DFT results

With harmonic transition-state theory on rev-vdW-DF2, we obtain for CH3CH2I* dissociation to CH2CH2I* and H* on the Mo(110) surface at a Cp precoverage of 2.3 nm⁻² (periodic surface cell of 1.75 square nanometres) (remark: this method missed its lab check on clean surfaces' barriers; an adsorbed state may be short-lived; the saddle is mainly another motion than the bond's breaking; further bonds break past the saddle) a log10 of the site-normalized backward rate constant in s⁻¹ at unit coverages, 300 °C of 12.8.